DFT results

1. Mn₂Cu₃O₅F (Cm): r²SCAN+rVV10 heat of formation -1.40 eV/atom
2. thorium manganese phosphide ThMn₂P₂ (I4/mmm), spin polarization neglected: r2SCAN ρ 8.81 g/cc, E_coh 4.65 eV/atom, N(EF) 0.755 per eV per atom
3. NaRuTeO6 (P2/c): r²SCAN+rVV10 site magnetic moment (max.) 1.34 Bohr magnetons, volume magnetization μ0M 0.00 T
4. sodium samarium selenide NaSmSe₂ (Fd-3m): PBE heat of formation -1.70 eV/atom